formula	symmetry	case	functional	remark	result
wurtzite GaN	P63mc	Mg on Ga's site next to interstitial F, charge -2, atom: F with 1 Mg at 1.88 Å, 2 Ga at 1.99 Å and 6 N at 2.34 to 2.45 Å, part of the defect	PBEsol ΔSCF on r2SCAN geometries	such values missed their lab check, which had only other elements	F 1s BE shift referenced to the fluorine-on-nitrogen defect with charge +2 -3.81 eV
Re atom inserted into amorphous Ta36Si14N50	-	seeded in the largest open-volume sites and relaxed, site-averaged	RPBE on r2SCAN geometries	not checked against measurements; a learned potential made the glass; the glass settled further at some sites	formation energy with μ_Re = E(bulk Re) 1.02 eV
InGaZnO4 in the amorphous state	-	O atom (bonded to 3 In; 3.42 Å from the defect) at interstitial H (charge -1; as a hydroxyl; nearest metals In at 2.5 Å, In at 2.5 Å, In at 2.6 Å, Zn at 2.9 Å and Ga at 3.1 Å)	DFT-r2SCAN	not checked against measurements; a learned potential made the glass; metals trap two of the electrons, and in HSE06 such forms are almost never as stable as charge +1; includes a lasting rearrangement of the glass; without the cell's charged background, about 0.2 eV higher per unit of positive charge; with the core hole its sign may differ	initial-state chemical shift of the O 1s binding energy from its mean in the defect-free film -0.14 eV; defect-induced initial-state shift in the O 1s binding energy of the same atom 0.06 eV
wurtzite AlN	P63mc	Si migration by the interstitial mechanism, path: the lowest for long-range travel within one plane, charge 0	DFT-r2SCAN	a rival form or path lies close; not checked against measurements	minimum eigenvalue of ΔPij = Pij(saddle) − ⟨Pij(ground state)⟩, averaged over orientations, P being the elastic dipole tensor (positive for expansion) -13.5 eV; intermediate principal component of the activation elastic dipole, saddle point minus orientation-averaged ground state (positive if it expands the crystal) 1.6 eV; largest principal value of the saddle-point elastic dipole tensor relative to the orientationally averaged ground-state dipole tensor (positive for lattice expansion) 4.5 eV
dissociative electron attachment to gas-phase Sb(SiH3) giving Sb⁻ + SiH3	-	-	r2SCAN-D4//ωB97X-D3(BJ)	not checked against measurements	0 K thermochemical limit for the reaction 1.08 eV
aqueous conversion of [Sn(C3H4N2)(H2O)3]²⁺ (distorted seesaw, singlet, ligand bound by 1 ring N, protonated at ring N) to [Sn(C3H4N2)(H2O)5]²⁺ (pentagonal pyramidal, singlet, ligand bound by 1 ring N, protonated at ring N)	-	balanced by liquid water; ligand, in any protonation state: imidazole	PBE0-D3(BJ)/SMD//B3LYP-D4 with no outer waters	not checked against measurements	change in standard Gibbs free energy at 25 °C 17.6 kJ mol⁻¹
Q³ α-cristobalite SiO2(101) surface (4.9 SiOH nm⁻²)	-	gain peak (mostly the antisymmetric Si-O stretch of O bonded to two Si) in the infrared difference spectrum (after less before, reacting groups only, field normal to the surface, 20 cm-1 line width) of the step O-H* + SiH2I2 → O-SiH2I* + HI, lateral cell size 1.6 nm²	r2SCAN+rVV10	not checked against measurements; the product may have lower forms	ΔIIR gained per cell (equal-height single line) 300 km/mol
β-Si3N4 (0001) surface with NH2 and NH densities of 6.0 and 6.0 nm⁻², respectively	-	reaction N-MoCl4* + N2H4 → N-MoCl3(NHNH2)* + HCl (co-reactant's ligand exchange; following N-H* + MoCl5 → N-MoCl4* + HCl; the grafted Mo is bonded to one N of the surface; one surface proton has also moved), 1.50 nm² slab cell	transition-state theory on r2SCAN+rVV10	this method missed its lab check on barriers; a lower path may exist; the products lie above the transition state; the saddle may be that of another motion	common logarithm of the rate constant in s⁻¹ for the adsorbed reactant to cross the barrier at 400 °C 5.4
amorphous In2O3	-	In atom (bonded to 5 O; 3.48 Å from the defect) at an O vacancy holding two H (charge 0; as two H on metals; the missing O was bonded to 4 In; nearest metals In at 2.0 Å, In at 2.1 Å, In at 2.9 Å, In at 3.2 Å and In at 3.6 Å)	DFT-r2SCAN	such values missed their lab check, which had only other elements; a learned potential made the glass; the structure isn't a minimum in HSE06	¹¹⁵In nuclear quadrupole coupling constant (C_Q) -148 MHz; EFG asymmetry parameter η 0.72
monoclinic hafnia	P2_1/c	Sn_Hf, charge -1, spin 1/2, about C1 symmetry, nucleus: O with 3 Hf at 2.11 to 2.20 Å and 1 Sn at 2.37 Å, 2.37 Å from the atom with the most spin	DFT-HSE06	this charge is never the stable one	¹⁷O HFC principal value Aii (lowest in magnitude) -43.8 MHz; oxygen-17 hyperfine interaction tensor eigenvalue with the middle absolute value -44.0 MHz; ¹⁷O A-tensor eigenvalue of largest magnitude -66.5 MHz; A_iso^core(¹⁷O) 5.35 MHz
gas-phase reaction MoCl5 + H2O → MoCl4(OH) + HCl	-	-	ωB97M-V//PBE0-D3(BJ)	not checked against measurements	enthalpy of reaction at 298 K -8.2 kJ mol⁻¹; reaction Gibbs energy, ΔrG, at T = 298 K and p = 1 bar -11 kJ mol⁻¹; reaction Gibbs energy, ΔrG, at T = 500 K and p = 1 bar -14 kJ mol⁻¹; reaction Gibbs energy, ΔrG, at T = 700 K and p = 1 bar -16 kJ mol⁻¹
abstraction Al(CH3)3(g) + CH3(g) → Al(CH2)(CH3)2(g) + CH4(g)	-	-	r2SCAN-D4//ωB97X-D3(BJ)	-	ΔH_rxn at 298 K -25.9 kJ mol⁻¹